When Pd incorporated on the Ba sublattice in rhombohedral TiBaO3 (R3m, rhombohedral) is calculated with r2SCAN, the nearest-neighbour Pd–O distance, charge state +2 is 1.89 Å, the palladium displacement from the lattice site in the +2 charge state is 1.01 Å, the nearest-neighbour Pd–O distance, charge state +1 is 1.95 Å, the palladium displacement from the lattice site in the +1 charge state is 1.27 Å, the nearest-neighbour Pd–O distance, charge state 0 is 2.04 Å and the palladium displacement from the lattice site in the 0 charge state is 1.42 Å. When Pd in an interstitial position in orthorhombic Ta2Bi2SrO9 (Cmc2_1, orthorhombic) is calculated with HSE06, the nearest-neighbour Pd–O distance, charge state +4 is 1.99 Å, the nearest-neighbour Pd–O distance, charge state +3 is 2.00 Å, the nearest-neighbour Pd–O distance, charge state +2 is 1.99 Å, the nearest-neighbour Pd–O distance, charge state +1 is 2.15 Å and the nearest-neighbour Pd–O distance, charge state 0 is 2.16 Å. When Pd in an interstitial position in alpha-quartz GeO2 is calculated with DD-RSH-CAM, the nearest-neighbour Pd–O distance, charge state -2 is 2.21 Å.